r2SCAN + SOC run on Ca2PbSe4Sr in P2/m finished: valence spin splitting = 0.00 meV, valence spin splitting coefficient α = 0.00 eV Å, conduction spin splitting = 0.00 meV, conduction spin splitting coefficient α = 0.00 eV Å
DFT-r2SCAN run on Au2HfZn3 in P6/mmm finished: permittivity at 633 nm (ε1) = -3.0, permittivity at 633 nm (ε2) = 16
r2SCAN+rVV10 run on AsKPdS4 in I4/mcm finished: distance to the next valence band = 0.19 eV
DFT-r2SCAN run on Al2Ca2Cu in Immm finished: electrons per atom (filled shells, Cu 3d) = 9.8, band centre from the Fermi level (filled shells, Cu 3d) = -3.15 eV, electrons per atom (filled shells, Al 3p) = 3.0, band centre from the Fermi level (filled shells, Al 3p) = -2.20 eV
DFT-r2SCAN run on Co6Ti5Zn in Immm finished: states at the Fermi level = 0.33 per eV per atom
DFT-r2SCAN run on C2RuU2 in I4/mmm finished: mean Bader charge (U) = 1.80 e, mean Bader charge (Ru) = -0.50 e, mean Bader charge (C) = -1.55 e
DFT-r2SCAN run on MnRhSb in F-43m finished: plasma frequency = 5.52 eV, rms Fermi velocity = 6.20 ×10⁵ m/s, resistivity times mean free path = 10.5 ×10⁻¹⁶ Ω m², spin polarisation of current = 43 %
r2SCAN shifted to the HSE06 gap run on La2O7Tc2 in Fd-3m finished: onset of direct absorption at 10 per μm = 3.21 eV, direct absorption at 589 nm = 0.00 per μm, efficiency of an ideal solar cell 0.5 μm thick by direct absorption = 4.3 %
DFT-r2SCAN run on STi in I4_1md finished: mean Bader charge (Ti) = 1.37 e, mean Bader charge (S) = -1.37 e
DFT-r2SCAN run on B2FeTi2 in P4/mbm finished: formation energy = -0.74 eV per atom
DFT-r2SCAN run on Al2CoFe in P4/mmm finished: colour CIELAB (L*) = 77, colour CIELAB (a*) = 1, colour CIELAB (b*) = 9, colour CIELAB (C*) = 9
DFT-r2SCAN run on C3NbTi5 in C2/m finished: volume = 13.3 Å³ per atom
DFT-r2SCAN run on Ca4Ge4In3 in C2/m finished: states at the Fermi level per eV per atom of its element (Ca 3d) = 0.21, states at the Fermi level per eV per atom of its element (In 5s) = 0.15, states at the Fermi level per eV per atom of its element (In 5p) = 0.19, states at the Fermi level per eV per atom of its element (Ge 4s) = 0.045, states at the Fermi level per eV per atom of its element (Ge 4p) = 0.16
DFT-r2SCAN run on GeNaO5P in C2/c finished: electron density of states mass = 0.56 m_e, effective density of conduction states at 300 K = 1.1e+19 per cm³, distance to the next conduction band = 2.71 eV, hole mass = 4.0 m_e, hole density of states mass = 10 m_e, effective density of valence states at 300 K = 8e+20 per cm³
DFT-r2SCAN run on C3Ga3Mn4Sc2 in C2/c finished: volume = 12.4 Å³ per atom
DFT-r2SCAN run on AgCl3H4N in P-4m2 finished: mean Bader charge (Ag) = 0.84 e, mean Bader charge (N) = -1.13 e, mean Bader charge (H) = 0.50 e, mean Bader charge (Cl) = -0.56 e